Computed values

With r2SCAN+D3(BJ), we obtain for the TiLiSi2O6 pyroxene (001) surface (9.9-Å-thick slab) a surface energy of 1.90 J/m2.
With SevenNet-l3i5 (machine-learned potential), we obtain for the η-uranium trioxide (100) surface (13.0-Å-thick slab) a surface energy of 0.59 J/m2.
With PET-OMAD-S (machine-learned potential), we obtain for the GaPd2Sr2 (100) surface (space group Fdd2, #43) (5.1-Å-thick slab) a surface energy of 0.84 J/m2.
Calculations on the Ga2BaSi2 (100) surface (space group Cmcm, #63) (8.5-Å-thick slab) with r2SCAN+SOC yield a surface energy of 0.76 J/m2.
Calculations on the Ni8Sb (100) surface (space group I4/mmm, #139) (11.3-Å-thick slab) with DFT (r2SCAN) (remark: doubtful: it includes the strain energy of another functional's geometry) yield a surface energy of 2.26 J/m2.
With DFT (r2SCAN), we obtain for the FeNbP (010) surface (space group Pnma, #62) (5.3-Å-thick slab) (remark: doubtful: it includes the strain energy of another functional's geometry) a surface energy of 2.66 J/m2.
With DFT (r2SCAN), we obtain for the CuBaAs (100) surface (space group I4_1md, #109) (11.0-Å-thick slab) a surface energy of 0.91 J/m2.
With PET-OMAD-S (machine-learned potential), we obtain for the AlInPd2Ba (100) surface (space group P4/nmm, #129) (9.1-Å-thick slab) a surface energy of 0.77 J/m2.
Calculations on the ordered RhAs0.5Sb0.5 (001) surface (space group P2_1/c, #14) (14.4-Å-thick slab) with DFT (r2SCAN) yield a surface energy of 1.44 J/m2.
Calculations on the (110) surface of V2Mo (space group I4/mmm) (10.6 Å film) with DFT (PBEsol) yield a surface energy of 2.80 J/m2.
Calculations on the (101) surface of NaPoSe2 (space group I41/amd) (16.0 Å film) with DFT (LDA) (remark: doubtful: it includes the strain energy of another functional's geometry) yield a surface energy of 0.39 J/m2.
With hybrid DFT (HSE06), we obtain for the ordered Ba0.5Sr0.5Te (11-20) surface (space group R3m, #160) (7.0-Å-thick slab) a surface energy of 0.52 J/m2.
With PET-OMat-S (machine-learned potential), we obtain for the ordered Cs0.2Rb0.8I (11-20) surface (space group R-3m, #166) (10.4-Å-thick slab) a surface energy of 0.14 J/m2.
Calculations on the (001) surface of Au3Ag4 (space group C2/m) (12.5 Å film) with EAM (force field) yield a surface energy of 0.85 J/m2.
Calculations on the Ni2Pt (100) surface (space group C2/m, #12) (11.6-Å-thick slab) with DFT (PBEsol) yield a surface energy of 2.56 J/m2.
Calculations on the ordered Hf1.5Zr0.5Co (110) surface (space group Pmc2_1, #26) (7.6-Å-thick slab) with DFT (r2SCAN) yield a surface energy of 2.21 J/m2.
Calculations on the InZr2N (001) surface (space group Cmcm, #63) (4.6-Å-thick slab) with HSEsol (remark: doubtful: it includes the strain energy of another functional's geometry) yield a surface energy of 1.46 J/m2.
Calculations on the Cd3PbSe2Te2 (010) surface (space group Amm2, #38) (10.1-Å-thick slab) with DFT (LDA) (remark: doubtful: it includes the strain energy of another functional's geometry) yield a surface energy of 0.22 J/m2.
Calculations on the Sn6Au3Ni2Co (100) surface (space group C2/m, #12) (19.0-Å-thick slab) with DFT (PBEsol) yield a surface energy of 1.24 J/m2.
Calculations on the Hf2YCa3As6 (010) surface (space group C2/m, #12) (17.8-Å-thick slab) with hybrid DFT (HSE06) (remark: doubtful: it includes the strain energy of another functional's geometry) yield a surface energy of 1.13 J/m2.
With HSEsol, we obtain for the IrV2C (11-20) surface (space group R3m, #160) (5.6-Å-thick slab) (remark: doubtful: it includes the strain energy of another functional's geometry) a surface energy of 3.68 J/m2.
With hybrid DFT (HSE06), we obtain for the Ni5Ru4V4 (100) surface (space group I4/m, #87) (13.8-Å-thick slab) (remark: doubtful: it includes the strain energy of another functional's geometry) a surface energy of 3.00 J/m2.
With DFT (LDA), we obtain for the (010) surface of CdHgZnSe3 (space group Cm) (10.5 Å film) (remark: doubtful: it includes the strain energy of another functional's geometry) a surface energy of 0.48 J/m2.
Calculations on the CaLi2Ge (110) surface (space group Fm-3m, #225) (11.6-Å-thick slab) with hybrid DFT (HSE06) (remark: doubtful: it includes the strain energy of another functional's geometry) yield a surface energy of 0.80 J/m2.